DFT-LDA gives rock salt TiC ([110] axis strained uniaxially by -1%) a density of states within about 0.2 eV of the Fermi energy of 0.153 states/eV per atom and an avg. Fermi velocity v_F of 5.426 10⁵ m/s.

LDA (VWN) gives TiZnGa (P6_3/mmc) a density of states within about 0.2 eV of the Fermi energy of 0.488 states/eV per atom.

DFT-LDA gives TiPtNi2Si4 (Pm) (-3% uniaxial strain along [001]) a density of states within about 0.2 eV of the Fermi energy of 0.574 states/eV per atom.

SCAN+rVV10 predicts that LuNiIn2 (Cmcm) has a density of states within about 0.2 eV of the Fermi energy of 0.390 states/eV per atom.

GGA-PBEsol predicts that CaScPb6 (P4/mmm) (constrained to the CaScIn6 lattice) has a density of states within about 0.2 eV of the Fermi energy of 0.501 states/eV per atom.

LDA+U+SOC predicts that ScPtSi (I4_1md) has a density of states within about 0.2 eV of the Fermi energy of 0.621 states/eV per atom.

r2SCAN meta-GGA predicts that Fe2Se3 (R-3) (remark: doubtful) has a density of states within about 0.2 eV of the Fermi energy of 0.645 states/eV per atom, a spin polarization near the Fermi level of -18.40 % and a highest spin moment of any atom of 2.448 Bohr magnetons.

HSE06 hybrid DFT gives MgScPt2Ga2 (P-3m1) a density of states within about 0.2 eV of the Fermi energy of 0.335 states/eV per atom.